DFT results

Crystal & Space group & Functional & Result \\
\hline
ZnGeAsP & I2$_1$2$_1$2$_1$ & the study of doping limits (r2SCAN, against HSE06's band edges) & n-type pinning energy below the CBM 0.42 eV; p-type Fermi level limit above E$_v$ -0.27 eV \\
β-tellurium(VI) oxide & - & the study of doping limits (r2SCAN+rVV10, against HSE06's band edges) & n-type pinning energy below the CBM -2.08 eV; p-type Fermi level limit above E$_v$ 1.14 eV \\
Nb$_4$MgO$_{10}$ & P1 & the study of doping limits (r2SCAN, against HSE06's band edges) & n-type pinning energy below the CBM 0.25 eV; p-type Fermi level limit above E$_v$ 0.49 eV \\
Ga$_2$Mg$_2$S$_5$ & P$\bar{3}$m1 & the study of doping limits (r2SCAN+rVV10, against HSE06's band edges) & n-type pinning energy below the CBM 0.48 eV; p-type Fermi level limit above E$_v$ 0.57 eV \\
Zn$_3$CdSe$_4$ & P$\bar{4}$3m & the study of doping limits (r2SCAN+rVV10, against HSE06's band edges) & n-type pinning energy below the CBM -0.22 eV; p-type Fermi level limit above E$_v$ -0.37 eV; doping limit (lesser of n-type and p-type) -0.37 eV \\
chalcopyrite Ga$_2$AsP & I$\bar{4}$2d & the study of doping limits (r2SCAN, against HSE06's band edges) & n-type pinning energy below the CBM 0.03 eV; p-type Fermi level limit above E$_v$ -0.76 eV \\
rhombohedral barium titanium oxide & - & the study of doping limits (r2SCAN, against HSE06's band edges) & n-type pinning energy below the CBM -0.58 eV; p-type Fermi level limit above E$_v$ 1.05 eV; doping limit (lesser of n-type and p-type) -0.58 eV \\
Sn$_3$In$_4$O$_{12}$ & P$\bar{1}$ & the study of doping limits (r2SCAN, against HSE06's band edges) & n-type pinning energy below the CBM -0.70 eV; p-type Fermi level limit above E$_v$ 2.21 eV; doping limit (lesser of n-type and p-type) -0.70 eV \\
CdCu$_2$GeTeS$_3$ & Cm & the study of doping limits (r2SCAN, against HSE06's band edges) & n-type pinning energy below the CBM 0.46 eV; p-type Fermi level limit above E$_v$ 0.14 eV \\
MgSiSb2 & I-42d & the study of doping limits (r2SCAN+rVV10, against HSE06's band edges) & n-type pinning energy below the CBM 0.46 eV; p-type Fermi level limit above E$_v$ 0.08 eV \\
chalcopyrite silver aluminum diselenide & I$\bar{4}$2d & the study of doping limits (r2SCAN, against HSE06's band edges) & n-type pinning energy below the CBM 0.80 eV; p-type Fermi level limit above E$_v$ -0.15 eV; doping limit (lesser of n-type and p-type) -0.15 eV \\
BiNaTe$_2$ & R$\bar{3}$m & the study of doping limits (r2SCAN+rVV10, against HSE06's band edges) & n-type pinning energy below the CBM 0.30 eV; p-type Fermi level limit above E$_v$ 0.41 eV; larger of the n-type and p-type doping limits 0.41 eV \\
ferroelectric LiNbO3 & R3c & the study of doping limits (r2SCAN, against HSE06's band edges) & n-type pinning energy below the CBM 0.47 eV; p-type Fermi level limit above E$_v$ 2.11 eV; doping limit (lesser of n-type and p-type) 0.47 eV \\
bixbyite In2O3 & Ia-3 & the study of doping limits (r2SCAN, against HSE06's band edges) & n-type pinning energy below the CBM -2.19 eV; p-type Fermi level limit above E$_v$ 0.94 eV \\
Cd$_3$HgS$_4$ & P$\bar{4}$3m & the study of doping limits (r2SCAN+rVV10, against HSE06's band edges) & n-type pinning energy below the CBM -0.46 eV \\
As4Te4 & P21/c & the study of doping limits (r2SCAN+rVV10, against HSE06's band edges) & n-type pinning energy below the CBM 0.22 eV \\
GaSiSe & R$\bar{3}$m & the study of doping limits (r2SCAN+rVV10, against HSE06's band edges) & n-type pinning energy below the CBM -0.028 eV; p-type Fermi level limit above E$_v$ -0.74 eV \\
Sr2GaTaO6 & I4/m & the study of doping limits (r2SCAN, against HSE06's band edges) & n-type pinning energy below the CBM 1.49 eV; p-type Fermi level limit above E$_v$ 1.58 eV; doping limit (lesser of n-type and p-type) 1.49 eV \\
MgIn$_2$Se$_4$ (magnesium indium selenide) & R$\bar{3}$m & the study of doping limits (r2SCAN+rVV10, against HSE06's band edges) & n-type pinning energy below the CBM -0.39 eV; p-type Fermi level limit above E$_v$ 0.88 eV \\
rhombohedral lanthanum aluminum oxide & - & the study of doping limits (r2SCAN, against HSE06's band edges) & n-type pinning energy below the CBM 0.12 eV; p-type Fermi level limit above E$_v$ 0.91 eV \\
stannite Cu2CdSiTe4 & I-42m & the study of doping limits (r2SCAN+rVV10, against HSE06's band edges) & n-type pinning energy below the CBM 0.77 eV; p-type Fermi level limit above E$_v$ -0.08 eV \\
AlCd$_2$AgO$_4$ & I$\bar{4}$2m & the study of doping limits (r2SCAN, against HSE06's band edges) & n-type pinning energy below the CBM -0.61 eV; p-type Fermi level limit above E$_v$ 1.47 eV \\
AgAlTeSe & Cc & the study of doping limits (r2SCAN+rVV10, against HSE06's band edges) & n-type pinning energy below the CBM 1.00 eV; p-type Fermi level limit above E$_v$ 0.04 eV \\
kesterite Ag2ZnGeS4 & I-4 & the study of doping limits (r2SCAN, against HSE06's band edges) & n-type pinning energy below the CBM 0.55 eV; p-type Fermi level limit above E$_v$ 0.22 eV; larger of the n-type and p-type doping limits 0.55 eV \\
Sr2LaBiO6 & P21/c & the study of doping limits (r2SCAN, against HSE06's band edges) & n-type pinning energy below the CBM 1.13 eV; p-type Fermi level limit above E$_v$ 1.66 eV \\
MgB$_2$C$_2$ & I4/mcm & the study of doping limits (r2SCAN, against HSE06's band edges) & n-type pinning energy below the CBM -0.39 eV; p-type Fermi level limit above E$_v$ -0.06 eV \\
GaCuSeS & I2$_1$2$_1$2$_1$ & the study of doping limits (r2SCAN, against HSE06's band edges) & n-type pinning energy below the CBM 0.59 eV; p-type Fermi level limit above E$_v$ -0.26 eV; doping limit (lesser of n-type and p-type) -0.26 eV \\
AlCd$_2$AgTe$_4$ & I$\bar{4}$2m & the study of doping limits (r2SCAN, against HSE06's band edges) & n-type pinning energy below the CBM 0.484 eV; p-type Fermi level limit above E$_v$ 0.34 eV \\
SnZnRb$_2$S$_4$ & I$\bar{4}$ & the study of doping limits (r2SCAN, against HSE06's band edges) & n-type pinning energy below the CBM 1.01 eV; p-type Fermi level limit above E$_v$ 0.80 eV; larger of the n-type and p-type doping limits 1.01 eV \\
Na4P2S6 & C2/m & the study of doping limits (r2SCAN, against HSE06's band edges) & n-type pinning energy below the CBM 1.00 eV; p-type Fermi level limit above E$_v$ 0.82 eV; larger of the n-type and p-type doping limits 1.00 eV \\
Al$_2$GaP$_3$ & Cc & the study of doping limits (r2SCAN, against HSE06's band edges) & n-type pinning energy below the CBM -0.58 eV; p-type Fermi level limit above E$_v$ -0.19 eV; doping limit (lesser of n-type and p-type) -0.58 eV \\
In$_2$AgSbTe$_2$ & I$\bar{4}$m2 & the study of doping limits (r2SCAN+rVV10, against HSE06's band edges) & n-type pinning energy below the CBM -0.189 eV; p-type Fermi level limit above E$_v$ 0.16 eV \\